First-principles data

We ran r2SCAN on Y4N2Te2S (No. 12) and found that its electron effective mass is 0.68 mₑ.
We ran r2SCAN on ScCu4Ga2 (No. 166) and found that its ε″ (interband, 3 eV) is 8.8 and its ε″ (interband, 5 eV) is 8.4.
When LaFe3Al2 (P6/mmm) is calculated with r2SCAN, the unscreened plasma energy of the conduction electrons is 2.58 eV, the minimum unscreened plasma energy over polarizations is 2.47 eV, the ħω of the lowest plasmon is 14.76 eV, the solar energy absorption of an opaque layer is 43 %, the daylight transmission at 10 nm thickness is 19 % and the spectral width of the indefinite-permittivity range is 0.00 eV.
We ran r2SCAN on Sc2Al2Ge2C (No. 139) and found that its barycentre of the filled part of the Ge 4p band referenced to the Fermi energy is -2.58 eV, its C 2p orbital occupancy per atom is 3.8 and its barycentre of the filled part of the C 2p band referenced to the Fermi energy is -4.41 eV.